| crystal | system | theory | remark | result |
|---|---|---|---|---|
| Zn-on-Si substitutional defect near the amorphous SiO2/amorphous InGaZnO4 heterointerface | interface 1, depth 1.1 Å into a-SiO2, 4 oxygen neighbors | TASK | one site in one model; one charge is only metastable; includes a wider rearrangement of the stack; involves a charge at which the stack's own anions bond to each other; not converged with the cell's size; the same calculation in HSE06 missed its lab check | Fermi level above the amorphous InGaZnO4 VBM at which charge states 0 and -1 have equal formation energy -0.18 eV |
| near-interface C_O plus H in an a-Al2O3/a-InGaZnO4 stack | at a depth of 1.2 Å in amorphous InGaZnO4 from interface 1 | TASK | one site in one model; one charge is only metastable; the glass itself may hold the carrier; the passivant doesn't stay bonded at the defect; includes a wider rearrangement of the stack; its depth differs with its charge; the same calculation in HSE06 missed its lab check | Fermi level above the amorphous InGaZnO4 VBM at which charge states +1 and 0 have equal formation energy 2.79 eV |